Computed values

amorphous In-Ga-Zn oxide (In:Ga:Zn = 2:3:1), Ga atom (bonded to 4 O; to 5 O without the defect; 3.78 Å from the defect) at interstitial H (charge -1; as a hydroxyl; nearest metals Ga at 2.3 Å, Zn at 2.5 Å, In at 2.6 Å, Ga at 3.1 Å and In at 3.1 Å) by r²SCAN (remark: not checked against measurements; a learned potential made the glass; metals trap two of the electrons, and in HSE06 such forms are almost never as stable as charge +1; includes a lasting rearrangement of the glass; without the cell's charged background, about 0.2 eV higher per unit of positive charge; with the core hole its sign may differ) -> Ga 1s binding energy shift without final-state effects, relative to the Ga average in the defect-free film 0.03 eV, Ga 1s binding energy shift in the initial-state approximation, relative to the same atom without the defect -0.06 eV
amorphous In-Ga mixed oxide with a molar In-to-Ga ratio of 1:2, Ga atom (bonded to 5 O; 3.71 Å from the defect) at an O vacancy holding one H (charge +1; as H on metal; the missing O was bonded to 1 In and 2 Ga; nearest metals Ga at 1.7 Å, In at 2.0 Å, Ga at 2.6 Å, Ga at 3.3 Å and In at 3.4 Å) by r²SCAN (remark: not checked against measurements; a learned potential made the glass; without the cell's charged background, about 0.2 eV higher per unit of positive charge; with the core hole its sign may differ) -> Ga 1s binding energy shift without final-state effects, relative to the Ga average in the defect-free film 0.71 eV, Ga 1s binding energy shift in the initial-state approximation, relative to the same atom without the defect 0.52 eV
amorphous Ga-Zn mixed oxide with a molar Ga-to-Zn ratio of 2:1, Ga atom (bonded to 5 O; to 4 O without the defect; 3.86 Å from the defect) at an O vacancy holding one H (charge +1; as H on metal; the missing O was bonded to 3 Ga; nearest metals Ga at 1.6 Å, Ga at 2.2 Å, Ga at 2.7 Å, Zn at 3.2 Å and Ga at 3.5 Å) by r²SCAN (remark: not checked against measurements; a learned potential made the glass; without the cell's charged background, about 0.2 eV higher per unit of positive charge; with the core hole its sign may differ) -> Ga 1s binding energy shift without final-state effects, relative to the Ga average in the defect-free film 0.04 eV, Ga 1s binding energy shift in the initial-state approximation, relative to the same atom without the defect -0.29 eV
amorphous Ga-Zn mixed oxide with a molar Ga-to-Zn ratio of 1:1, Ga atom (bonded to 4 O; 3.46 Å from the defect) at an O vacancy holding one H (charge +1; as H on metal; the missing O was bonded to 1 Ga and 3 Zn; nearest metals Zn at 1.7 Å, Zn at 2.0 Å, Ga at 2.1 Å, Zn at 2.9 Å and Ga at 3.4 Å) by r²SCAN (remark: not checked against measurements; a learned potential made the glass; without the cell's charged background, about 0.2 eV higher per unit of positive charge; with the core hole its sign may differ) -> Ga 1s binding energy shift without final-state effects, relative to the Ga average in the defect-free film 0.23 eV, Ga 1s binding energy shift in the initial-state approximation, relative to the same atom without the defect 0.09 eV
amorphous Ga2O3, Ga atom (bonded to 5 O; 3.21 Å from the defect) at an O vacancy holding one H (charge +1; as H on metal; the missing O was bonded to 3 Ga; nearest metals Ga at 1.8 Å, Ga at 2.1 Å, Ga at 2.4 Å, Ga at 3.2 Å and Ga at 3.5 Å) by r²SCAN (remark: not checked against measurements; a learned potential made the glass; without the cell's charged background, about 0.2 eV higher per unit of positive charge; with the core hole its sign may differ) -> Ga 1s binding energy shift without final-state effects, relative to the Ga average in the defect-free film 0.16 eV, Ga 1s binding energy shift in the initial-state approximation, relative to the same atom without the defect 0.09 eV
amorphous In-Ga mixed oxide with a molar In-to-Ga ratio of 1:5, Ga atom (bonded to 4 O; 2.93 Å from the defect) at an O vacancy (charge +2; the missing O was bonded to 3 Ga; nearest metals Ga at 2.2 Å, Ga at 2.6 Å, Ga at 2.9 Å, Ga at 3.1 Å and Ga at 3.1 Å) by r²SCAN (remark: not checked against measurements; a learned potential made the glass; without the cell's charged background, about 0.2 eV higher per unit of positive charge; with the core hole its sign may differ) -> Ga 1s binding energy shift without final-state effects, relative to the Ga average in the defect-free film 0.62 eV, Ga 1s binding energy shift in the initial-state approximation, relative to the same atom without the defect 0.24 eV
amorphous oxide with a metal composition of In:Ga:Zn = 1:3:6, Ga atom (bonded to 4 O; 3.49 Å from the defect) at interstitial H (charge +1; as a hydroxyl; nearest metals Zn at 2.3 Å, Zn at 2.4 Å, Zn at 2.5 Å, Ga at 2.8 Å and Zn at 2.8 Å) by r²SCAN (remark: not checked against measurements; a learned potential made the glass; without the cell's charged background, about 0.2 eV higher per unit of positive charge; with the core hole its sign may differ) -> Ga 1s binding energy shift without final-state effects, relative to the Ga average in the defect-free film 0.11 eV, Ga 1s binding energy shift in the initial-state approximation, relative to the same atom without the defect 0.03 eV
amorphous Ga-Zn mixed oxide with a molar Ga-to-Zn ratio of 5:1, Ga atom (bonded to 4 O; 2.78 Å from the defect) at an O vacancy (charge +2; the missing O was bonded to 3 Ga; nearest metals Ga at 1.9 Å, Ga at 2.8 Å, Ga at 2.9 Å, Ga at 3.1 Å and Ga at 3.6 Å) by r²SCAN (remark: not checked against measurements; a learned potential made the glass; includes a lasting rearrangement of the glass; without the cell's charged background, about 0.2 eV higher per unit of positive charge; with the core hole its sign may differ) -> Ga 1s binding energy shift without final-state effects, relative to the Ga average in the defect-free film 0.54 eV, Ga 1s binding energy shift in the initial-state approximation, relative to the same atom without the defect 0.49 eV
amorphous In-Ga-Zn oxide (In:Ga:Zn = 4:1:1), Ga atom (bonded to 5 O; 3.56 Å from the defect) at interstitial H (charge -1; as a hydroxyl; nearest metals In at 2.6 Å, In at 2.7 Å, In at 2.7 Å, In at 2.7 Å and In at 2.7 Å) by r²SCAN (remark: not checked against measurements; a learned potential made the glass; the structure isn't a minimum in HSE06; it may ionize in a larger cell; metals trap two of the electrons, and in HSE06 such forms are almost never as stable as charge +1; without the cell's charged background, about 0.2 eV higher per unit of positive charge; with the core hole its sign may differ) -> Ga 1s binding energy shift without final-state effects, relative to the Ga average in the defect-free film 0.01 eV, Ga 1s binding energy shift in the initial-state approximation, relative to the same atom without the defect 0.02 eV
amorphous oxide with a metal composition of In:Ga:Zn = 1:1:2, Ga atom (with a share of the trapped electrons; neighbours O at 1.89, 1.90 and 1.91 Å; nearest metal In at 2.66 Å; 1.63 Å from the defect) at an O vacancy holding one H (charge -1; as H on metal; the missing O was bonded to 1 In, 1 Ga and 2 Zn; nearest metals In at 1.6 Å, Ga at 1.6 Å, Zn at 2.5 Å, Ga at 2.9 Å and Zn at 2.9 Å) by r²SCAN (remark: not checked against measurements; a learned potential made the glass; metals trap two of the electrons, and in HSE06 such forms are almost never as stable as charge +1; without the cell's charged background, about 0.2 eV higher per unit of positive charge; with the core hole its sign may differ) -> Ga 1s binding energy shift without final-state effects, relative to the Ga average in the defect-free film 0.01 eV, Ga 1s binding energy shift in the initial-state approximation, relative to the same atom without the defect 0.00 eV
amorphous In-Ga-Zn oxide (In:Ga:Zn = 1:3:2), Ga atom (bonded to 4 O; 3.89 Å from the defect) at an O vacancy (charge 0; the missing O was bonded to 3 Ga; nearest metals Ga at 1.6 Å, Ga at 2.5 Å, Zn at 2.6 Å, Ga at 2.6 Å and Ga at 3.3 Å) by r²SCAN (remark: not checked against measurements; a learned potential made the glass; with the core hole its sign may differ) -> Ga 1s binding energy shift without final-state effects, relative to the Ga average in the defect-free film 0.24 eV, Ga 1s binding energy shift in the initial-state approximation, relative to the same atom without the defect 0.23 eV
amorphous Ga-Zn mixed oxide with a molar Ga-to-Zn ratio of 1:2, Ga atom (bonded to 4 O; 2.63 Å from the defect) at an O vacancy holding two H (charge +2; as one H on metal and a hydroxyl; the missing O was bonded to 4 Zn; nearest metals Zn at 1.8 Å, Zn at 1.9 Å, Zn at 2.1 Å, Zn at 2.4 Å and Zn at 3.4 Å) by r²SCAN (remark: not checked against measurements; a learned potential made the glass; without the cell's charged background, about 0.2 eV higher per unit of positive charge; with the core hole its sign may differ) -> Ga 1s binding energy shift without final-state effects, relative to the Ga average in the defect-free film 0.10 eV, Ga 1s binding energy shift in the initial-state approximation, relative to the same atom without the defect -0.01 eV
low-density a-InGaZnO4 (ρ = 4.75 g/cm³), Ga atom (bonded to 4 O; 3.42 Å from the defect) at an O vacancy (charge +2; the missing O was bonded to 1 In and 3 Zn; nearest metals Zn at 2.0 Å, Zn at 2.5 Å, In at 2.5 Å, Zn at 2.9 Å and Zn at 3.2 Å) by r²SCAN (remark: not checked against measurements; a learned potential made the glass; without the cell's charged background, about 0.2 eV higher per unit of positive charge; with the core hole its sign may differ) -> Ga 1s binding energy shift without final-state effects, relative to the Ga average in the defect-free film 0.31 eV, Ga 1s binding energy shift in the initial-state approximation, relative to the same atom without the defect 0.05 eV